DFT results

CsGaBr3 (space group No. 12); PET-OMat-S (machine-learned potential); formation energy: -1.4 eV/atom
Heusler YAu2In (space group No. 225); DFT (LDA); formation energy: -0.8 eV/atom